alpha-Al$_2$O$_3$ (R$\bar{3}$c, rhombohedral), F-Mg pair ($\mathrm{F_{O}}$–$\mathrm{Mg_{Al}}$), charge +1, spin 1/2, about C1 symmetry, nucleus: Al with 6 O at 1.82 to 2.08 Å, 2.08 Å from the atom with the most spin; PBEsol on HSE06 geometries (remark: HSE06, which gave the structure, may spread the hole too far); ²⁷Al quadrupolar coupling constant: 3.26 MHz; atomic spin population (Voronoi partitioning): -0.003 electrons
wurtzite AlN (P63mc), O on N's site next to Si on Al's site, charge +1, spin 1/2, about Cs symmetry, nucleus: Al with 1 O at 1.82 Å and 3 N at 1.86 to 1.89 Å, 3.35 Å from the atom with the most spin, mean of 2 alike; HSE06 (remark: this charge is never the stable one); ²⁷Al quadrupolar coupling constant: 6.41 MHz; asymmetry parameter η: 0.80; atomic spin population (Voronoi partitioning): 0.009 electrons